DFT results

1. tetragonal Au4PdCa5 [P4/mmm, no. 123], (110) slab, t_film = 10.0 Å: r2SCAN meta-GGA specific surface energy 0.72 J m⁻²
2. tetragonal Zn3La5 [P4/mmm, no. 123]: HSE06 hybrid DFT DOS within ~0.4 eV of E_F 0.843 states/eV per atom